Simulation summary

| Compound | Symmetry | System | Method | Remark | Result | experiment |
|---|---|---|---|---|---|---|
| monoclinic niobium(IV) telluride | C2/m | Ta substituting for Nb (Ta(Nb)) (site 1 of 2), substituted fraction x = 1/9 | PBE+D3(BJ) | - | density of states within about 0.4 eV of the Fermi energy 0.407 states/eV per atom | - |
| HfZr3O8 | P-42m | - | PBEsol | - | computed widest gap in the density of states around E_F 4.079 eV; computed E_gap (HOMO-LUMO) 4.079 eV | - |
| rock-salt lead monotelluride | - | (001)-oriented surface, 16.1 Å thick | HSE06 | - | computed minimum direct band gap 1.171 eV | bulk PbTe (rocksalt, Fm-3m): smallest direct gap = 0.32 eV (300 K) |
| ε-Ag3Sn | Pmmn | (100)-oriented surface, 9.6 Å thick | LDA | - | density of states within about 0.2 eV of the Fermi energy 0.264 states/eV per atom | - |
| NiAs2 (nickel diarsenide) | - | thin (111)-oriented layer, about 10 Å thick, with antimony in place of the outermost arsenic | PBEsol | - | work function Φ 4.49 eV | - |
| TiMo2 | Fmmm | (001) surface, 19.7 Å film | PBE | - | computed electronic band gap 0.00 eV | - |
| CoNiAl2 | P4/mmm | - | WC | - | density of states within about 0.2 eV of the Fermi energy 0.517 states/eV per atom; average Fermi velocity 4.425 10⁵ m/s; near-E_F spin polarization 16.98 %; max. atomic spin moment m_s 0.501 μ_B | - |
| ZrTiNiSi3 | Amm2 | (010)-oriented surface, 5.6 Å thick | RPBE | - | work function Φ 3.90 eV | - |
| GeSb2Se4 | - | As substituting for Se (next to 3 Sb) in a sheet, under +2.4% of biaxial strain in its plane, 6.25% As | HSE06 | doubtful | work function Φ 6.06 eV | - |
| Ti3CN2 | P21/m | - | PW91 | - | ΔE_f -1.69 eV atom⁻¹ | - |
| Ag4B3C | P-6m2 | - | r2SCAN | - | volumetric mass density 7.532 g/cc; mean nearest-neighbour (NN) spacing 2.030 Å; unit-cell edge length a 4.490 Å; unit-cell parameter c 6.010 Å; average nearest-neighbor distance around B (CN = 2) 1.526 Å; average nearest-neighbor distance around C (CN = 2) 1.432 Å | - |
| Si2CGe | P3m1 | (11-20)-oriented surface, 8.5 Å thick | r2SCAN | doubtful: it includes the strain energy of another functional's geometry | specific surface energy 0.32 J m-2 | - |
| Ge7Si9 | P3m1 | P substituting for Si (site 4 of 9), 1 in 27 | PBE | - | unit-cell edge length a 3.944 Å; unit-cell parameter c 25.92 Å; avg. dopant–NN distance (4 neighbors) 2.399 Å; change in average atomic volume -0.205 % | - |
| CdHgS2 | P3m1 | (11-20) surface, 4.2 Å film | HSE06@PBE | - | valence band maximum below the vacuum level 6.51 eV | - |
| Na2Sr6BiSbO12 | R-3 | - | PBE+D4 | - | ΔE_f -2.33 eV atom⁻¹ | - |
| TiVO4 | I-4m2 | (100) surface, 5.6 Å film | PBE | - | magnetization M 0.13 μB/atom | - |